Computed values

When the F-43m GaAs host with carbon incorporated at 1.56% of the arsenic lattice positions (3.4×10²⁰ cm⁻³) (neutral dopants in a periodic supercell, undoped r2SCAN lattice parameters, without SOC) is calculated with LAK on r2SCAN geometries (remark: the same calculation in HSE06 missed its lab check), the theoretical ΔEg on doping (host-like band edges) is -0.107 eV.
When c-Si (Fd-3m) containing 1.5×10²¹ As atoms per cm³ on lattice sites (3.12 at.%) (neutral dopants in a periodic supercell, undoped r2SCAN lattice parameters, without SOC) is calculated with r²SCAN (remark: the same calculation in HSE06 missed its lab check), the theoretical ΔEg on doping (host-like band edges) is -0.010 eV.
When heavily Bi-doped Si3Ge (P-4m2) with 2.08% substitution on the Ge sublattice (2.5×10²⁰ cm⁻³) (neutral dopants arranged periodically in an ordered alloy, fixed undoped r2SCAN cell, without spin-orbit interaction) is calculated with r²SCAN (remark: the same calculation in HSE06 missed its lab check), the theoretical ΔEg on doping (host-like band edges) is -0.078 eV.
When the F-43m InAs host with carbon incorporated at 3.7% of the arsenic lattice positions (6.6×10²⁰ cm⁻³) (ordered neutral dopants, r2SCAN+rVV10 lattice parameters of the pristine host, spin-orbit coupling neglected) is calculated with TASK on r2SCAN geometries (remark: the same calculation in HSE06 missed its lab check), the theoretical ΔEg on doping (host-like band edges) is -0.149 eV.
When GaN (P63mc) with Cd on 2.08% of the Ga sites (9.2×10²⁰ cm⁻³) (periodic array of neutral dopants, at the undoped r2SCAN lattice, no spin-orbit coupling) is calculated with TASK on r2SCAN geometries (remark: the same calculation in HSE06 missed its lab check), the theoretical ΔEg on doping (host-like band edges) is -0.085 eV.
We ran r²SCAN on heavily Bi-doped Si3Ge (P-4m2) with 2.08% substitution on the Si sublattice (7.5×10²⁰ cm⁻³) (ordered alloy, periodic array of neutral dopants, site beside 2 Si and 2 Ge, at the undoped r2SCAN lattice, site symmetry mm2, no spin-orbit coupling) (remark: the same calculation in HSE06 missed its lab check; another form is close in energy, and other methods may prefer it) and found that its theoretical ΔEg on doping (host-like band edges) is -0.003 eV.
We ran r²SCAN on the F-43m SiGe host with lead incorporated at 3.12% of the germanium lattice positions (7.3×10²⁰ cm⁻³) (neutral dopants arranged periodically in an ordered alloy, fixed undoped r2SCAN cell, without spin-orbit interaction) (remark: the same calculation in HSE06 missed its lab check) and found that its theoretical ΔEg on doping (host-like band edges) is -0.048 eV.
When the F-43m phase of SiGe with Sn-for-Ge substitution at 6.25% of the Ge positions (doping level 1.5×10²¹ cm⁻³) (neutral dopants arranged periodically in an ordered alloy, fixed undoped r2SCAN cell, without spin-orbit interaction) is calculated with r²SCAN (remark: the same calculation in HSE06 missed its lab check), the theoretical ΔEg on doping (host-like band edges) is -0.040 eV.
We ran r²SCAN on indium-doped β-Ga2O3 (C2/m) at a doping level of 6.3×10²⁰ cm⁻³ (1.67% of the gallium sites) (neutral dopant in a periodic supercell, site coordinated by 6 O, undoped r2SCAN lattice parameters, without SOC) (remark: the same calculation in HSE06 missed its lab check) and found that its theoretical ΔEg on doping (host-like band edges) is 0.012 eV.
When the F-43m phase of SiGe with Ga-for-Si substitution at 6.25% of the Si positions (doping level 1.5×10²¹ cm⁻³) (neutral dopants arranged periodically in an ordered alloy, fixed undoped r2SCAN cell, without spin-orbit interaction) is calculated with LAK on r2SCAN geometries (remark: the same calculation in HSE06 missed its lab check), the theoretical ΔEg on doping (host-like band edges) is -0.099 eV.
When 3C-SiC (F-43m) at a substitutional P doping level of 7.6×10²⁰/cm³ (1.56% of C sites) (neutral dopants in a periodic supercell, undoped r2SCAN lattice parameters, without SOC) is calculated with r²SCAN (remark: the same calculation in HSE06 missed its lab check), the theoretical ΔEg on doping (host-like band edges) is -0.054 eV.
When GaAs (F-43m) with B on 6.25% of the Ga sites (1.4×10²¹ cm⁻³) (periodic array of neutral dopants, at the undoped r2SCAN lattice, no spin-orbit coupling) is calculated with TASK on r2SCAN geometries (remark: the same calculation in HSE06 missed its lab check), the theoretical ΔEg on doping (host-like band edges) is -0.195 eV.